DFT results

With PET-MAD-S 1.6 (machine-learned potential), we obtain for SrPdAuSn2 in P4/nmm, No. 129 an E_f of -0.66 eV per atom.
With optB86b-vdW, we obtain for a P-for-Ge substitution (P_Ge) (site 1 of 11) in SnGe11 in Pm, No. 6 (1 of 44 replaced) (remark: doubtful) a mean density of states in a window of roughly ±0.4 eV centred on EF of 0.111 states/eV per atom.
With PET-OMAD-S (machine-learned potential), we obtain for the neutral In vacancy (V_In) (site 2 of 2) in Zn3In2Ge3N8 in Cmm2, No. 35 (32-atom supercell, elemental reference states) a formation enthalpy of 4.00 eV.
With HSE, we obtain for a neutral Ca vacancy in CaY2ZrAs4 in P2/m (32-atom cell, from the pure elements) (remark: doubtful: it includes the strain energy of another functional's geometry) a formation enthalpy of 5.21 eV.